{"formula": "NH2/OH/NH-terminated amorphous Si2N2O (1.7, 3.4 and 3.4 groups/nm², respectively)", "case": "reaction O-[C3H9Si]* + MoCl5 → O-MoCl4* + [C3H9Si]Cl at a full inhibitor layer of (dimethylamino)trimethylsilane (bound by SiMe3(NMe2) + H* → SiC3H9* + C2H7N; 2.5 per nm²), less one molecule per cell,, 1.18 nm² cell, gas at 10 Pa", "xc": "transition-state theory on rev-vdW-DF2//r²SCAN+rVV10", "remark": "not checked against measurements; its edge-sharing tetrahedra may be unusually reactive; one patch of a glass that a learned potential made; the slab has a lower form; with estimated vibrations", "decadic logarithm of the rate coefficient in s⁻¹ for reaction out of the adsorbed state at 400 °C": -7.0}
{"formula": "freestanding (011)-oriented ZrO2 thin film 12 cation layers thick, cut from the ferroelectric orthorhombic Pca2_1 phase", "case": "polar axis c, with 1 × (OH⁻ added on the positive face and H⁺ added on the negative face) per 38 Å² cell", "xc": "r²SCAN+rVV10", "remark": "not checked against measurements", "effective co-ordination number of cation layer 7, counting inwards from the face with positive bound polarisation charge": 6.8, "effective co-ordination number of cation layer 8, counting inwards from the face with positive bound polarisation charge": 6.8, "effective co-ordination number of cation layer 9, counting inwards from the face with positive bound polarisation charge": 6.7, "effective co-ordination number of cation layer 10, counting inwards from the face with positive bound polarisation charge": 6.7, "effective co-ordination number of cation layer 11, counting inwards from the face with positive bound polarisation charge": 6.8, "effective co-ordination number of cation layer 12, counting inwards from the face with positive bound polarisation charge": 5.3}
{"formula": "gas-phase ion-pair formation e⁻ + GeH3(OSiMe3) → GeH2(OSiMe3)⁺ + H⁻ + e⁻", "xc": "B2GP-PLYP-D3(BJ)//ωB97X-D3(BJ)", "remark": "not checked against measurements", "thermodynamic threshold energy at 0 K [eV]": 9.91}
{"formula": "TaCl3 adsorbed on Al-terminated Al3Ta(110)", "xc": "rev-vdW-DF2", "remark": "this method missed its lab check", "adsorption energy ΔE_ads (exothermic negative) [eV]": -3.96, "formation energy referenced to solid Ta and gas-phase HCl and H2 [eV]": -3.87}